Calculated properties

ordered In0.5Al0.5Bi [R-3m, rhombohedral], (11-20) slab, slab thickness = 8.5 Å by LDA -> work function 4.47 eV
LaYNb2O8 [C2], neutral Nb vacancy (site 2 of 2), 24-atom cell by r²SCAN -> theoretical largest Eg near the Fermi energy 2.648 eV, theoretical HOMO-LUMO energy gap ΔEHL 1.024 eV
BiSb3Se3Te3 [Cm, monoclinic], sheet, 1-layer-thick film by PBE+D3(BJ) (remark: doubtful) -> ionization potential (IP) 5.52 eV
HfTi2 [C2/m] by r²SCAN -> DOS near EF (about ±0.2 eV) 0.937 states/eV per atom
Mg2SiSe6S [R3, rhombohedral], sheet, 3-layer by PBE+D3(BJ) -> mean nearest-neighbour distance 2.332 Å, z_max − z_min of the atomic positions 16.67 Å, average layer spacing d_avg 6.607 Å
Li9Bi2Sb [Immm, orthorhombic] by PBEsol -> average volume per atom 17.9 Å³/atom
TiWTa2Ge4Si4 [C222] by PET-OMAD-S (machine-learned potential) -> average volume per atom 14.7 Å³/atom
ordered AlSe0.875S0.125 [Pm, monoclinic], substitutional iodine on the selenium site (I_Se) (site 5 of 7), 1 out of 14 by r²SCAN+D3(BJ) -> total magnetic moment per cell 1 μ_B, max. atomic spin moment ms 0.057 μ_B